First-principles data

[LAK on r²SCAN geometries] amorphous InGaZnO4, Zn atom (bonded to 4 O; 2.67 Å from the defect) at interstitial H (charge -1; as a hydroxyl; nearest metals Zn at 2.6 Å, Zn at 2.7 Å, In at 2.7 Å, In at 2.9 Å and Zn at 3.4 Å) (remark: such values missed their lab check; a learned potential made the glass; it may ionize in a larger cell; metals trap two of the electrons, and in HSE06 such forms are almost never as stable as charge +1): QCC C_Q for Zn-67 = -18.6 MHz